- Cs2NiIClBr2 (Pm, No. 6): HSE average distance from the Ni site to its 4 nearest neighbors 2.365 angstrom
- Ca2NiGe2 (C2/m, No. 12): r²SCAN average distance from the Ni site to its 4 nearest neighbors 2.449 angstrom